DFT results

[HISS] vacancy on an O site with H incorporated, near the interface of Al2O3 on In0.5Ga0.5As(001) with As termination, a-Al2O3 region, 1.0 Å from interface 1 (top face of As-terminated In0.5Ga0.5As(001) facing Al2O3) (remark: one site in one model; one charge is only metastable; the glass itself may hold the carrier; the same calculation in HSE06 missed its lab check): defect transition level (+1/0) above E_V of In0.5Ga0.5As = 1.07 eV